DFT results

| formula | case | method | remark | direction-averaged hole mass m$_h$ (harmonic mean) [mₑ] |
|---|---|---|---|---|
| cubic perovskite sodium tantalate | at p = 4 GPa | PBE | doubtful | 1.529 |